crystal, symmetry, functional, ΔE_mix vs. R3c MgTiO3 and R3c MgZrO3 [meV/atom]
Mg2ZrTiO6, R3, RPA@r²SCAN, 15.33